DFT results

When Sr on Hf's site next to a vacancy of O in monoclinic HfO2 (P21/c) (on the O site with 3 Hf neighbours at a mean 2.08 Å, net spin 0 μB at charge +2 and 1 μB at charge +1, in a metastable form at charge +1) is calculated with r2SCAN meta-GGA (remark: one charge is never the lowest (negative U); such values missed their lab check), the lattice relaxation energy in charge state +2, starting from the relaxed structure of charge state +1 is 1.23 eV, the Huang–Rhys factor S for relaxation in charge state +2 from the geometry of charge state +1 is 41, the ħΩ (charge +2, +2/+1 configuration coordinate) is 25 meV, the lattice relaxation energy in charge state +1, starting from the relaxed structure of charge state +2 is 1.07 eV, the Huang–Rhys factor S for relaxation in charge state +1 from the geometry of charge state +2 is 33 and the ħΩ (charge +1, +2/+1 configuration coordinate) is 27 meV. When a C atom (in a molecule with no bond to the surface; bonded to 2 H, C and P; one of 3 alike) of intact adsorbed PEt3 on α-cristobalite SiO2(101) with 4.9 Q³ silanols/nm² (adsorption density 0.61 nm⁻²) is calculated with PBEsol ΔSCF on r2SCAN+rVV10 geometries (remark: its lab check passed, but had no case like this), the BE(C 1s) relative to E_vac of the surface prior to adsorption (single-line experimental calibration) is 290.35 eV.